crystal & symmetry & case & functional & remark & electron effective mass [mₑ] & expt. \\
\hline
MgSnZn$_2$O$_4$ & P$\bar{4}$2m & external pressure of 4 GPa & GGA-PBE & doubtful & 0.41 & - \\
TiSn$_3$S$_8$ & R$\bar{3}$m & - & r²SCAN & - & 0.59 & - \\
In2SeS & R3m & - & LDA & - & 0.08 & - \\
rock-salt SrO & - & - & GLLB-SC & - & 0.58 & electron mass = 0.77 m_e (polaron, Hall mobility) \\
PbTiCSe & R3m & - & rev-vdW-DF2 & doubtful & 1.95 & - \\
KAg$_2$NbS$_4$ & I$\bar{4}$2m & - & LDA & - & 0.45 & - \\
NbReS$_4$ & - & nanosheet, in-plane strain: +4.8%, biaxial & GGA-PBEsol & - & 1.49 & - \\
In$_2$GaBN$_4$ & Pm & - & GGA-PBEsol & - & 0.14 & - \\